Simulation summary

Within r2SCAN, carbon at the nitrogen position (CN) in Zr₃GeN (space group Cmcm) (1 in 6) is found to have a substitutional energy of 1.8 eV.
Neutral vanadium on the gallium site in V₆Ga₂C (space group I4/mmm) (36-atom cell) was studied in r2SCAN (remark: doubtful: the average over energy may be far from the value at the Fermi level itself, and can even change the other way), where its D(E) averaged from about 0.4 eV below to about 0.4 eV above EF equals 0.755 states/eV per atom.
Zinc at the tin position (ZnSn) in Cu₅Sn (space group F4̄3m) (1 in 4) was studied in PET-OMAD-S (machine-learned potential), where its substitutional energy equals 0.3 eV.
Within DD-RSH-CAM, silicon at the oxygen position (SiO) in AgNCO (space group Cmcm) (1 in 8) is found to have a calculated energy gap between occupied and unoccupied states of 1.848 eV, a total spin moment per cell of 2 Bohr magnetons and a largest on-site spin moment of 0.399 Bohr magnetons.
Within r2SCAN, zirconium at the hafnium position (ZrHf) in ScHf₂Pt₉ (space group P4/mmm) (1 in 8) is found to have a cell parameter a of 3.999 Å, a unit-cell edge length c of 11.99 Å, a doped-site bond distance d_avg, averaged over the 12 nearest neighbours of 2.831 Å and a change in cell volume per atom of 0.104 %.
Within PET-OMat-S (machine-learned potential), Cr substituting for Nb in ZrNbV2Ge2 (space group P4mm) (1 in 4) is found to have a substitutional energy of 1.6 eV.
Within HSE06, a neutral vacancy on the aluminum sublattice (VAl) (site 1 of 2) in LaY₅Al₄ (space group P4/mmm) (40-atom cell, from the pure elements) (remark: doubtful: it includes the strain energy of another functional's geometry) is found to have a ΔEf of 1.3 eV.
RhPd₆Pt₂ (space group Immm) was studied in r2SCAN, where its V/N equals 15 Å³/atom.
Within PBEsol, HfTa4VC4 (space group P2/m) (remark: doubtful: it relaxed to a cell whose proportions differ from the given one's by over 8%) is found to have a D(E) averaged from about 0.4 eV below to about 0.4 eV above EF of 0.322 states/eV per atom.
Neutral palladium on the silver site (PdAg) in PdAgF₄ (space group P2₁/c) (24-atom cell, from the pure elements) was studied in r2SCAN, where its ΔEf equals 0.7 eV.
A neutral vacancy on the phosphorus sublattice (VP) in TaPO₅ (space group P4/nmm) (28-atom cell) was studied in PBEsol, where its total spin moment per cell equals 5 Bohr magnetons.
Within PBEsol, Cs₂PdTeO₆ (112̄0) (space group P3̄m1) (12.8 Å film) is found to have an electron affinity χ of 4.2 eV.
Zr₅Te₄ (0 0 1) (space group I4/m) (7.6 Å film) was studied in LDA, where its calculated band-gap energy equals 0.0 eV.
V substituting for Rh in Rh (space group Fm-3m) (12.5% V) was studied in PBEsol+DMFT, where its largest long-lived d-shell local moment in the paramagnetic state equals 0.338 Bohr magnetons and its largest instantaneous d-shell magnetic moment equals 1.918 Bohr magnetons.
Within WC, Cu2ZnSiS3Te (space group Cm) is found to have an electron effective mass of 0.17 m₀.
A film with its surfaces parallel to the (110) planes of Hf₃RuZn₂ (about 9 Å thick, with Co for the outermost Ru) was studied in HSE06, where its vacuum work function equals 4.3 eV.
Within HSE06, HfTi₂MoN₄ (space group P3̄m1) is found to have a D(E) averaged from about 0.2 eV below to about 0.2 eV above EF of 0.282 states/eV per atom.
TiMo₃ (0 1 0) (space group P2₁/m) (6.6 Å film) was studied in vdW-DF2, where its vacuum work function equals 4.8 eV.
Al substituting for Zn in La2ZnPtO6 (space group C2/m) (1 in 4) was studied in r2SCAN+D3(BJ)-ATM, where its calculated largest Eg near the Fermi energy equals 1.309 eV and its calculated energy gap between occupied and unoccupied states equals 0.000 eV.
Within r2SCAN, FeCo₄ (1 1 0) (space group I4/m) (4.4 Å film) is found to have a calculated band-gap energy of 0.0 eV.
Within HSE06, silicon at the phosphorus position (SiP) (site 1 of 2) in SrP (space group P6̄2m) (1 in 18) is found to have a calculated largest Eg near the Fermi energy of 0.547 eV, a calculated energy gap between occupied and unoccupied states of 0.000 eV, a total spin moment per cell of 1 Bohr magnetons and a largest on-site spin moment of 0.180 Bohr magnetons.
Within r2SCAN+SOC, Ag₄Zn₅Al (space group P4/mmm) is found to have a D(E) averaged from about 0.2 eV below to about 0.2 eV above EF of 0.261 states/eV per atom.
Within PBEsol, germanium at the palladium position (GePd) in Cu3Au-type PdCu₃ (1 in 8) is found to have a substitutional energy of 0.0 eV.
A neutral vacancy on the aluminum sublattice (VAl) (next to 2 Al, 4 As and 2 Sb) in ordered AlAs₀.₅Sb₀.₅ (space group Cm) (32-atom cell, from the pure elements) was studied in r2SCAN (remark: doubtful: it includes the strain energy of another functional's geometry), where its ΔEf equals 0.7 eV.
Within PBEsol, Au₃In₃S₃Te₂Se (space group Cm) is found to have a V/N of 28 Å³/atom.
Within r2SCAN+D3(BJ), a neutral interstitial copper atom (Cuᵢ) in barium diselenite (BaSe₂O₅) (space group C2/c) (32-atom cell) (remark: doubtful) is found to have a largest on-site spin moment of 0.176 Bohr magnetons.
Within PBEsol, BaBi₂O₆ (101̄1) (space group P3̄1m) (11.1 Å film) is found to have an ionization potential (IP) of 6.8 eV.
Within LDA, a neutral Sc-on-In antisite (site 1 of 3) in YSc2In3N6 (space group P4mm) (48-atom cell, from the pure elements) (remark: doubtful: it includes the strain energy of another functional's geometry) is found to have a ΔEf of -4.3 eV.
Within optPBE-vdW, Ba₂GeNAs (0 1 0) (space group P2₁/m) (4.2 Å film) is found to have an ionization potential (IP) of 3.2 eV.
Cd₃Se₂Te (0 1 0) (space group Imm2) (19.8 Å film) was studied in r2SCAN, where its γ_surf equals 0.4 J m⁻².
Hg substituting for Zn in SrPtCuZn (space group R3m) (1 in 8) was studied in PBEsol (remark: doubtful), where its D(E) averaged from about 0.4 eV below to about 0.4 eV above EF equals 0.377 states/eV per atom.
A neutral vacancy on the nitrogen sublattice (VN) in YScN₂ (space group R3̄m) (28-atom cell, from the pure elements) was studied in r2SCAN+rVV10, where its ΔEf equals 3.9 eV.